Computed values

grumiplucite (Bi2HgS4) (C2/m)
functional: DD-r2SCANH with spin-orbit coupling
bandgap difference (lowest direct − fundamental, DD-r2SCANH): 0.00 eV